α-cristobalite SiO2(101) surface with 4.9 single silanol groups/nm², reaction O-H* + Ge(OMe)4 → O-Ge(OMe)3* + MeOH (first ligand exchange), 1.63 nm² surface cell; RPBE//r2SCAN+rVV10 (remark: not checked against measurements); reactant E_ad (negative for exothermic adsorption): -0.08 eV; E(separated products) − E(separated reactants): -0.07 eV; reaction energy from separated reactants to separated products at the most favorable site found: -0.13 eV; ΔE (separated reactants → adsorbed products, before desorption): -0.18 eV; desorption energy E_des of the gaseous product: 0.11 eV
5-layer stack of H-MoTe2 in AbA BcB AbA CaC AbA stacking, stacking sequence read from the bottom up, capital letters denote anions; optB86b-vdW (remark: not checked against measurements; sensitive to the choice of valence shells); binding energy per interface between layers: 24.93 meV Å⁻²
bare Cu(111) slab, C atom (in C5O5W; bonded to O and W, and to Cu of the surface; one of 2 alike) of the adsorbed product of the step W(CO)6 → W(CO)5* + CO*, at a coverage of 1.14/nm²; r2SCAN ΔSCF on r2SCAN+rVV10 geometries (remark: its lab check passed, but had no case like this; the product may have lower forms); C 1s core-level binding energy (CLBE, Fermi-level reference, aligned to one measured peak): 285.97 eV
fluorine-passivated anatase TiO2(101), 5.2 terminal + 5.2 bridging F per nm², surface Ti atom (bonded to 5 O, and to O of the adsorbate; 2.6 Å below the adsorbate-free surface's top heavy atom) beside reacted MoO2Cl2 (turned into Cl2FMoO2 (with F from the slab, on F and Ti)), at a coverage of 0.86/nm²; PBEsol ΔSCF on r2SCAN+rVV10 geometries (remark: its lab check passed, but had no case like this; other products may be lower; less sure for a transition metal in a compound); binding energy offset of the titanium 2p3/2 photoemission peak from the substrate's own peak: 0.11 eV
the reaction TiCpCl3* → Ti(cyclo[CCHCHCHCH])Cl3* + H* on Si-terminated C54-TiSi2(111) precovered with 17.6 Ti per nm², 1.36 nm² cell; harmonic transition-state theory on RPBE//rev-vdW-DF2 (remark: the program warned about an electronic state; an adsorbed state may be short-lived; it may split as it lands; only an estimate, as no saddle converged; may be too fast, as any rise to the separated fragments isn't counted; further bonds break past the saddle); log10 k_f(200 °C) in s⁻¹: 9.3; log10 k_f(300 °C) in s⁻¹: 10.0; log10 k_f(400 °C) in s⁻¹: 10.5
short-circuited Ru(0001)/Hf0.5Zr0.5O2(111)/Ru(0001) capacitor with a polar Pca2_1 film, 6 cation planes thick, ordered alloy, hcp Ru strained to fit the film, abrupt single-domain model, polarization counted from cubic fluorite, with Sr in place of all the outermost cations and 1 O removed for each outermost cation at its top interface, polarized toward the top interface; RPBE on r2SCAN+rVV10 geometries (remark: not checked against measurements; rough, as the potential in the film isn't linear); electric field across the film thickness (negative when opposing the polarisation): 7.0 MV/cm
In-Ga-O in the amorphous phase (In:Ga at. ratio 2:1), O atom (bonded to 3 In and 1 Ga; 3.54 Å from the defect) at interstitial H (charge -1; as H on metal; nearest metals In at 1.9 Å, In at 1.9 Å, Ga at 2.6 Å, In at 3.2 Å and Ga at 3.3 Å); DFT-r2SCAN (remark: such values missed their lab check; a learned potential made the glass; usually not the lowest form at this charge; includes a lasting rearrangement of the glass); C_Q (e²qQ/h) of ¹⁷O: -2.57 MHz; quadrupole asymmetry parameter η: 0.50
simulation model 2 of a non-crystalline SiO2 layer over non-crystalline InGaZnO4, Ga vacancy with added H (charge 0; 1.3 Å into the amorphous InGaZnO4 from the interface; nearest its centre are O at 0.9 Å, H at 1.1 Å and In at 1.6 Å) in a stack; PBEsol on HSE06 geometries (remark: atoms' shifts narrowly missed their lab check; one small model of the interface; includes a wider rearrangement of the stack; atoms move off their sites); defect-induced Si 2p core-level binding-energy shift without final-state effects, for an individual atom 3.4 Å from the defect centre: -0.13 eV; defect-induced O 1s core-level binding-energy shift without final-state effects, for an individual atom 3.5 Å from the defect centre: 0.68 eV; defect-induced O 1s core-level binding-energy shift without final-state effects, for an individual atom 3.7 Å from the defect centre: -1.48 eV; initial-state ΔBE(O 1s) due to the defect (single atom, lower ΔBE of 2 site types 3.8 Å from defect center): -1.69 eV; initial-state O 1s core-level shift (CLS) in binding energy due to the defect for a single atom at 3.8 Å from its centre (higher in value of 2 inequivalent sites there): 0.25 eV; defect-induced Zn 2p core-level binding-energy shift without final-state effects, for an individual atom 4.1 Å from the defect centre: 0.31 eV
gaseous WCl2, name: tungsten dichloride; binary-encounter-Bethe (BEB) theory on G0W0 levels//ωB97X-D3(BJ) (remark: not checked against measurements; a ground state's spin is unsure); k_ion (Maxwellian electrons, k_BT = 2 eV): 5.6e-16 m³/s; k_ion (Maxwellian electrons, k_BT = 3 eV): 3.9e-15 m³/s; k_ion (Maxwellian electrons, k_BT = 5 eV): 2.3e-14 m³/s; k_ion (Maxwellian electrons, k_BT = 10 eV): 1e-13 m³/s
bare Al(111) slab, N atom (bonded to 2 H and N) of intact adsorbed N2H4, at a coverage of 0.91/nm²; r2SCAN on r2SCAN+rVV10 geometries; Bader effective charge of nitrogen in the ground state: -0.76 e; Bader charge of N with the core hole (hole charge included): -0.96 e; core-hole-induced increase in the adsorbate's Bader electron count (overestimates CT): 0.57
clean MgO(100) surface, ordered monolayer of the phosphonic acid C6H7O3P (R-PO(OH)2 → RPO3H* + H*, R = phenyl, H* on a surface anion); r2SCAN+rVV10 on rev-vdW-DF2 geometries (remark: this kind of calculation missed its lab check; at one density or more, protons moved, so the layer isn't quite the equation's product; at one density or more, the molecules pull a cation off the surface, and may etch it); packing density with the lowest energy per molecule among 3.25, 3.79 and 4.55: 4.55 molecules/nm²
surface step H2O* + O* → 2 OH* on the Ir(211) surface at a preadsorbed O coverage of 9.1 nm⁻², 1.09 nm² surface supercell; r2SCAN+rVV10//rev-vdW-DF2 (remark: the same calculation in rev-vdW-DF2 missed its lab check on clean surfaces' barriers; the layer has a lower arrangement that the search missed; the layer rearranges into a higher form than its reference, and a lower one may exist; the search may have missed a lower arrangement of the layer); change in transition-state energy from the clean surface, with both energies relative to the gas: 0.82 eV
m-zirconium oxide, carbon atom occupying an oxygen lattice site, 3-fold Zr-coordinated O site, mean distance 2.09 Å, total magnetic moment 2 μB for q = +2 and 1 μB for q = +1, metastable configuration for q = +1; HISS (remark: one charge is never the lowest (negative U); the spin is unsure; such values missed their lab check); vertical emission energy for radiative electron capture at charge state +2: 1.37 eV; vertical absorption energy for exciting an electron from the defect at charge +1 to the conduction band: 3.65 eV
gaseous PH2(iPr), name: isopropylphosphine; G0W0@ωB97X-D3(BJ)//ωB97X-D3(BJ); ionisation energy of occupied level 7, counted from the highest, degenerate levels grouped: 14.5 eV; ionisation energy of occupied level 8, counted from the highest, degenerate levels grouped: 15.2 eV; ionisation energy of occupied level 9, counted from the highest, degenerate levels grouped: 15.8 eV; ionisation energy of occupied level 10, counted from the highest, degenerate levels grouped: 18.7 eV
the gas-phase ligand exchange WH3Cl3 + BH3 → WH4Cl2 + BH2Cl; CCSD(T)//ωB97X-D3(BJ) (remark: not checked against measurements); 298 K reaction enthalpy: 9.3 kJ mol⁻¹
vacancy-compensated La-doped HfO2 (monoclinic, P21/c) with 6.25% La on cation sites and 1.56% vacancies on O sites, ε_xx = ε_yy = +3% referred to the polar phase's (111) plane, this phase's own lowest-energy orientation, one SQS realization, Hf30La2O63; r2SCAN+rVV10; cell volume per cation: 34.27 Å^3; mean in-plane stress (tensile positive): 0.8 GPa
zircon-type hafnium orthosilicate, zinc atom occupying a hafnium lattice site, total magnetization (μB): 0 for q = 0, 1 for q = -1, metastable minimum for q = -1; DFT-r2SCAN (remark: the spin is unsure; one charge is never the lowest (negative U); less sure for a partly filled level; from an extrapolated curve; such values missed their lab check); Franck–Condon shift d_FC in charge state 0, from the geometry of charge state -1: 0.48 eV
(0001)-oriented wurtzite-type Al0.67Sc0.33N between Ru(0001) electrodes at zero bias, 8 cation planes thick, ordered alloy with zigzag chains of the rarer cation, hcp Ru strained to fit the film, abrupt single-domain model, with 2/3 N added for each outermost cation at its top interface, at the top electrode; r2SCAN+rVV10 (remark: this method missed its lab check; includes any change in the interface's bonding); electron barrier change ΔΦ_n upon polarization switching (away from the electrode minus toward it): 0.32 eV; effective screening length λ: 0.014 angstrom
H/Ge(111) at a coverage of one H on every top-layer Ge atom, etch step (*Ge)GeBr3 + HF(g) + H2O(g) → *GeH + GeBr3F(g) + H2O(g) (HF breaking the last Ge-Ge back bond, with H2O as the proton's relay), 1.25 nm² supercell; r2SCAN+rVV10; change in outward dipole moment per cell from the initial surface to the transition state: -0.01 e Å; transition-state Hirshfeld charge of the reacting fluorine atom: -0.23 e; transition-state Hirshfeld charge of the reacting oxygen atom: -0.14 e; change in perpendicular dipole moment per cell from the starting surface to the end of the step (positive towards the vacuum, any evolved gas removed): 0.41 e Å
transition state 3 along the aqueous-phase Br2 oxidation pathway of the Zn-S bond in cluster Zn(OH)(H2O)2-SH, representing ZnS, 3 further explicit waters, etchant at 1 mol/L, multistep oxidation; at this point: Zn-Br forms; ωB97M-V/SMD//B3LYP-D4 (remark: the vibrations don't confirm a saddle); Wiberg index of the scissile Zn–S bond to the leaving group: 0.36; partial charge on the central Zn from IAO population analysis: 1.48 e; partial charge on the leaving sulfur from intrinsic atomic orbital analysis: -0.58 e; Wiberg bond index (WBI) for the incipient Zn–Br bond: 0.04
bixbyite indium sesquioxide, selenium atom occupying an oxygen lattice site, total magnetization (μB): 1 for q = +3, 0 for q = +2, metastable minimum for q = +2; DFT-HSE06 (remark: it has rearranged away from the named sites; one charge is never the lowest (negative U)); triple donor level (+3/+2) above E_v: 1.11 eV; triple donor level (+3/+2) below E_c: 1.49 eV
reaction Sc(acac)3* → Sc(CH3C(O)CHC(CH2)O)(acac)2* + H* on Al/Sc-terminated Al3Sc(111) precovered with 2.5 CH3CH(CH2)CH3 per nm², 2.03 nm² cell, acac: acetylacetonate; rev-vdW-DF2 (remark: this method missed its lab check on clean surfaces' barriers); transition-state energy relative to the adsorbed reactant: 1.08 eV; E_a,app (from the gas-phase reactant): -1.27 eV
the product complex of the gas-phase protolysis IrF6 + CH3SH → Ir(CH3S)F5 + HF, quartet; ωB97X-D3(BJ); ΔS with respect to the free reactants at 298 K and 1 bar: -119.8 J/(mol K); Hirshfeld charge of the first reactant fragment: -0.54 e; N_α − N_β on the first reactant fragment: 2.12
bare In0.5Ga0.5As(110), etch step CH2F2(g) → CH2F (on 1 As) + F (on 1 Ga) (CH2F2 breaking its C-F bond), 1.46 nm² cell; transition-state theory on r2SCAN+rVV10 (remark: not checked against measurements; the alloy is an ordered stand-in); base-10 logarithm of the reaction rate in s⁻¹ per unoccupied site, starting from the gaseous reactant at 1 Torr and 25 °C: -5.7; base-10 logarithm of the reaction rate in s⁻¹ per unoccupied site, starting from the gaseous reactant at 1 Torr and 250 °C: -2.6; base-10 logarithm of the reaction rate in s⁻¹ per unoccupied site, starting from the gaseous reactant at 1 Torr and 600 °C: -0.7; log10 of the rate constant in s⁻¹ for reaction from the adsorbed state at 25 °C: -1.8; log10 of the rate constant in s⁻¹ for reaction from the adsorbed state at 250 °C: 3.8; log10 of the rate constant in s⁻¹ for reaction from the adsorbed state at 600 °C: 6.8